First-principles data

Q: What does DFT (PBEsol) give for B2 WMo?
A: The a is 3.140 angstrom, the theoretical density is 15.01 g/cm³ and the average nearest-neighbour interatomic distance is 2.719 angstrom.

Q: What does SevenNet-0 (machine-learned potential) give for SrGa₄ [I4/mmm, #139]?
A: The formation enthalpy is -0.41 eV atom⁻¹.

Q: What does DFT (PBE) give for beta-Co?
A: The magnetic moment is 1.67 Bohr magnetons per atom.
Measurements on Co (Fm-3m) find a saturation moment per atom of 1.7 μB (fcc, approximate value).

Task: estimate the DFT-LDA result for In₃Te₄ [R3̄m, #166] (+2.4% biaxial strain in the (0001) plane).
Answer: N(E) within ~0.2 eV of E_F 0.288 states/eV per atom, strain energy 8.325 meV/atom and average in-plane stress (σ_xx + σ_yy)/2 (tensile > 0) 1.702 GPa

Task: estimate the DFT (PBEsol) result for InGaAlSb₃ [P3m1, #156] (remark: doubtful).
Answer: G_H 23.10 GPa, isotropic Young's modulus in the Voigt–Reuss–Hill (VRH) scheme 59.81 GPa, elastic stiffness c11 80.24 GPa, elastic stiffness c12 38.00 GPa, elastic stiffness c13 26.35 GPa and elastic stiffness c33 95.43 GPa

Q: What does DFT (PBE) give for GeSiN2O [Cm] (+1% uniaxial strain along [010])?
A: The a is 5.654 angstrom, the lattice parameter b is 9.259 angstrom, the lattice constant c is 5.028 angstrom, the theoretical density is 3.652 g/cm³, the average nearest-neighbour interatomic distance is 1.724 angstrom and the minimum distance from O to its nearest neighbors is 1.651 angstrom.

Q: What does DFT (PBE) give for Au₄C₃ [R3̄m, #166] (at 7.5 GPa)?
A: The mean atomic volume is 14.1 A^3/atom.

Q: What does DFT (PBEsol) give for Ag2PdSn [Pm] (+2% biaxial strain in the (001) plane, other dimensions held)?
A: The N(E) within ~0.2 eV of E_F is 0.415 states/eV per atom.